Computed values

At the DFT (r2SCAN) level, Ba2 Pd1 Rh1 [R3m] (+0.75% strain applied along the [1-100] axis) shows a lowest optical phonon frequency at Γ (imaginary shown as negative) of 47.82 cm⁻¹. According to MS-PBEl, NbTi2Mo5 [I4/mmm] has a D(E) averaged from about 0.2 eV below to about 0.2 eV above E_F of 1.050 states/eV per atom. According to HISS+SOC, C1 F2 La2 [P-3m1] has an electron effective mass of 0.61 mₑ. At the hybrid DFT (HSE06) level, Ti6C3N2 [C2/m] shows an average volume per atom of 10.6 A^3/atom.